bare CoSi2(111), ending in a Si-Co-Si trilayer, ordered monolayer of the carboxylic acid C13H26O2 (R-COOH → RCOO* + ½ H2, R = dodecyl), molecular coverage 5.47 nm⁻², 2 per periodic cell | rev-vdW-DF2 (remark: this kind of calculation missed its lab check; includes a rearrangement of the surface) | monolayer thickness (top atom of the uncoated surface to top atom of the molecules, excluding H): 16.7 Å
4H-silicon carbide, Ga_Si–Ti_Si, 4H polytype, charge 0, spin 1/2, on the hexagonal site of Si and the quasi-cubic site of Si, about Cs symmetry, nucleus: Si with 4 C at 1.88 to 1.90 Å, 1.88 Å from the atom with the most spin, mean of 2 alike | DD-PBE0 on HSE06 geometries (remark: probably depends on the cell's size; rough, as it's sensitive to the k-mesh; the isotropic part lacks core polarization) | Fermi-contact hyperfine coupling a for silicon-29: 16.4 MHz | silicon-29 dipolar hyperfine coupling constant (A∥ − A_iso)/2: -2.63 MHz
gas-phase dissociative ionization e⁻ + ZrH(vinyl)3 → Zr(vinyl)3⁺ (rearranged) + H + 2 e⁻ | B2GP-PLYP-D3(BJ)//ωB97X-D3(BJ) (remark: not checked against measurements) | thermochemical threshold at 0 K: 8.69 eV
hafnium orthosilicate (I4₁/amd, No. 141), Mn_Hf center, net magnetization 3 μB (q = 0), 4 μB (q = -1) | HISS (remark: such values missed their lab check) | E_rel (q = 0, from the q = -1 geometry): 1.29 eV | Huang–Rhys factor on the q = 0 potential energy surface, starting from the q = -1 structure: 25 | ħΩ (charge 0, 0/-1 configuration coordinate): 44 meV | E_rel (q = -1, from the q = 0 geometry): 1.52 eV | Huang–Rhys factor on the q = -1 potential energy surface, starting from the q = 0 structure: 41 | ħΩ (charge -1, 0/-1 configuration coordinate): 32 meV